First-principles data

Task: estimate the RPBE//r2SCAN+rVV10 result for the etch step SOCl2(g) → Cl (on 1 Ga) + SOCl (on 1 Ga and 1 N) (SOCl2 breaking its S-Cl bond) on bare GaN(10-10) (0.99 nm² cell) (remark: not checked against measurements).
Answer: reactant adsorption energy (negative if bound) 0.08 eV

Task: estimate the HSE06//r2SCAN+rVV10 result for the reaction OH(surface) + 1/2 Br2(g) → Br(surface) + 1/2 O2(g) + 1/2 H2(g) on reconstructed hydroxylated hexagonal La2O3(0001) (OH-terminated) with 2.5 OH/nm² replaced by Br (1.20 nm² supercell) (remark: not checked against measurements; a rebuilt layer, which a real surface needn't reach).
Answer: average ΔE of reaction over the coverage range from zero to the present coverage 0.79 eV

Q: What does CCSD(T)//ωB97X-D3(BJ) give for the gas-phase dissociative ionization e⁻ + 1,2,4,5-C6H2F4 → C6HF4⁺ (SMILES Fc1[c]c(F)c(F)cc1F) + H + 2 e⁻ (parent molecule: 1,2,4,5-tetrafluorobenzene) (remark: a ground state's spin is unsure)?
A: The E_th (thermochemical, 0 K) is 14.60 eV.

Q: What does PBEsol on HSE06 geometries give for the V_O–La_Zr center in monoclinic ZrO2 (P2_1/c, No. 14) (charge 0, spin 1/2, on the O site with 3 Zr at a mean 2.09 Å, about C1 symmetry, nucleus: Zr with 6 O at 2.03 to 2.28 Å, with the most spin) (remark: hardly checked against measurements for such a metal; much of the isotropic part may be the PAW potential's error; the isotropic part is numerically unsure by about 3 MHz; the orbital term is left out, and may be large; the isotropic part lacks core polarization)?
A: The ⁹¹Zr Fermi contact term A_iso is -55.6 MHz.

Task: estimate the LAK ΔSCF on r2SCAN geometries result for an O atom (neighbours In at 2.04 Å (which has 5 O), In at 2.12 Å (6 O), In at 2.23 Å (6 O), Zn at 2.25 Å (5 O); 3.05 Å from the defect) at an O vacancy (charge +2; the missing O was bonded to 2 In, 1 Ga and 1 Zn; nearest metals In at 2.3 Å, Zn at 2.5 Å, Ga at 2.8 Å, In at 2.8 Å and Ga at 3.0 Å) in amorphous InGaZnO_x (In/Ga/Zn molar ratio 1/1/2) (remark: not checked against measurements; a learned potential made the glass; without the cell's charged background, about 0.2 eV higher per unit of positive charge).
Answer: ΔE_B(O 1s) with respect to the pristine-film O average -0.23 eV

Q: What does r2SCAN molecular dynamics give for one impact of a neutral 35 eV Ar atom on a-SiO2 surface with 4.1 Si-CH3 moieties per nm² (incident along the normal, on a line that passes 0.98 Å from H 1.2 Å above the top and 1.54 Å from H 1.4 Å above the top, slab at 0 K) (remark: one trajectory, not a mean; a learned potential made the glass)?
A: The Ar projectile depth at deepest penetration (from the topmost host atom, positive downward) is 4.56 Å, the closest-approach distance r_min of the projectile to any carbon atom is 2.01 Å, the closest-approach distance r_min of the projectile to any hydrogen atom is 1.73 Å, the closest-approach distance r_min of the projectile to any oxygen atom is 2.03 Å and the closest-approach distance r_min of the projectile to any silicon atom is 1.83 Å.

Q: What does HISS give for a Ga dangling bond (backed by three N) with added SH near the interface of Al2SiO5 on GaN(0001) (0.8 Å deep in GaN, interface 1, Ga-face (0001) GaN/Al2SiO5) (remark: one site in one model; the site was built around H, so may be tight; a lower structure may be missing; the passivant also bonds to other atoms; a nearby site is lower; a lower state of another sort isn't counted; its depth differs with its charge; not checked against measurements)?
A: The dissociation energy into the defect plus a free SH radical (positive if bound), charge 0 conserved is 0.89 eV and the binding energy of SH (positive for bound) referenced to the free SH radical, E_F at the conduction-band minimum of GaN is 0.89 eV.

Q: What does LAK ΔSCF on r2SCAN geometries give for a Ga atom (neighbours O at 1.81, 1.89 and 1.91 Å; H at 1.61 Å; nearest metal In at 2.97 Å; 1.61 Å from the defect) at an O vacancy holding one H (charge -1; as H on metal; the missing O was bonded to 3 In and 1 Ga; nearest metals Ga at 1.9 Å, In at 2.4 Å, In at 2.6 Å, In at 2.7 Å and In at 3.1 Å) in amorphous In-Ga oxide (In:Ga = 1:1) (remark: not checked against measurements; a learned potential made the glass; it may ionize in a larger cell; metals trap two of the electrons, and in HSE06 such forms are almost never as stable as charge +1; includes a lasting rearrangement of the glass; without the cell's charged background, about 0.2 eV higher per unit of positive charge)?
A: The ΔE_B(Ga 2p) with respect to the pristine-film Ga average is 0.09 eV.

Q: What does ωB97M-V/SMD//B3LYP-D4 give for the breaking by HF in the presence of H3O⁺, in water, of the Si-Si bond of an edge SiHF-Si on a ten-atom silicon cage capped with H (a (100)-face cluster model of silicon) (associative route in 1 M pre-associated etchant with 3 extra explicit solvent waters) (remark: this method missed its lab check; B3LYP-D4 and ωB97M-V disagree, so the saddle may be misplaced)?
A: The Gibbs free energy of activation ΔG‡ at 25 °C for the greatest climb from the reactants or any previously reached minimum is 99.8 kJ mol⁻¹ and the common logarithm of the transition-state theory (TST) rate per bond per second with 1 molar pre-associated etchant at 25 °C is -4.7.

Q: What does rev-vdW-DF2 give for the reaction Rh(acac)(cod)* → Rh(CH3C(O)CHC(CH2)O)(cod)* + H* on Rh(211) precovered with 1.1 acac per nm² (1.78 nm² cell, acac: acetylacetonate, cod: 1,5-cyclooctadiene) (remark: this method missed its lab check on clean surfaces' barriers; the clean surface was searched harder than the layer)?
A: The ΔE_TS relative to the clean surface (gas-phase reference for both) is 0.00 eV.

Task: estimate the HSE06 ΔSCF on r2SCAN+rVV10 geometries result for an F atom (bonded to 2 Hf of the surface) of reacted HF (split into F (on Hf) and H (on N)) on aminated m-HfO2(001) with 3.8 bridging NH2/nm² and 3.8 bridging OH/nm² (adsorbate coverage of 0.95 per nm²) (remark: its lab check passed, but had no case like this; the surface is metastable, as it has a lower form; other products may be lower).
Answer: F 1s binding energy (referenced to the vacuum level of the adsorbate-free surface, calibrated to one measured line) 689.25 eV

Q: What does DD-RSH-CAM give for the point defect Cd_Hf in HfZrO4 (Cmmm, No. 65)?
A: The shortest Cd–O separation, defect charge +2 is 2.11 Å, the displacement of Cd from the lattice site in charge state +2 is 0.24 Å, the shortest Cd–O separation, defect charge +1 is 2.09 Å, the displacement of Cd from the lattice site in charge state +1 is 0.46 Å, the shortest Cd–O separation, defect charge -1 is 2.21 Å and the displacement of Cd from the lattice site in charge state -1 is 0.12 Å.

Q: What does PBEsol on rescaled r2SCAN geometries give for the bound Br–vacancy pair, with the vacancy on the Si site, in orthorhombic TiSi2 (Cmcm, No. 63) (minimum-energy Si position, Br coordination: 4 Ti + 8 Si) (remark: not checked against measurements; the lowest interstitial has a host atom off its site, which may take a high barrier to reach; includes the vacancy's move to another kind of site)?
A: The vacancy trapping energy of interstitial bromine neglecting zero-point energy (positive when trapping is favorable) is 5.43 eV and the Br–vacancy binding energy (relative to interstitial Br, positive for attraction, with r2SCAN ZPE correction) is 5.42 eV.

Q: What does DFT (PBEsol) give for the band of the rock of CH3 bonded to three Ru (2 modes per cell) at the reacting site after the step NMe2* → NMe* + CH3* (earlier: NMe2 is adsorbed alone) on bare Ru(0001) (1.0 nm² cell) (remark: such values missed their lab check in r2SCAN+rVV10; the product may have lower forms)?
A: The intensity-weighted band centre (harmonic) is 437 1/cm.

Task: estimate the r2SCAN+rVV10 result for the etch step (*N)2(*NH)SiF + HF(g) → (*N)2SiF2 + *NH2 (HF breaking the Si-N back bond (to *NH)) on amorphous Si3N4 surface terminated with 4.3 NH2 and 4.3 NH per nm² (1.16 nm² slab cell, reaction at the Si with starting bonds of 1.61 Å to F and 1.70, 1.78 and 1.82 Å to N, of which the 1.70 Å one is cleaved) (remark: not checked against measurements; a proton is already shared or passed in the adsorbed state; one patch of a glass that a learned potential made; one site of one small amorphous model; the surface is metastable, as it has a lower form).
Answer: reactant adsorption energy (negative if bound) -0.78 eV

Task: estimate the DFT (r2SCAN) result for an O vacancy holding one H (charge +1) in amorphous Ga-Zn oxide (Ga:Zn = 1:5) (remark: not checked against measurements; a learned potential made the glass; without the cell's charged background, about 0.2 eV higher per unit of positive charge; with the core hole its sign may differ; some sites include a lasting rearrangement of the glass).
Answer: initial-state O 1s binding energy shift (averaged over O atoms within 4 Å of the defect, relative to the same atoms in the defect-free structure, mean of 22 sites) 0.10 eV, O 1s core-level shift ΔE_B in the initial-state approximation, averaged over all O within 4 Å of the defect and referenced to those atoms without the defect (lowest value among 22 sites) -0.20 eV and initial-state O 1s BE shift (avg. over O within 4 Å of the defect vs. same atoms without it, max. of 22 sites) 0.28 eV